Calculated properties

When an In atom (bonded to 6 O; to 5 O without the defect; 2.68 Å from the defect) at an O vacancy holding two H (charge +2; as one H on metal and a hydroxyl; the missing O was bonded to 3 Zn; nearest metals Zn at 1.8 Å, Zn at 2.2 Å, Zn at 2.5 Å, Zn at 3.2 Å and In at 3.7 Å) in a-InGaZnO4 (cooling rate 270 K/ps) is calculated with HSE06 on r2SCAN geometries (remark: such values missed their lab check, which had only other elements; a learned potential made the glass), the ¹¹⁵In NMR quadrupolar coupling parameter C_Q is 222 MHz.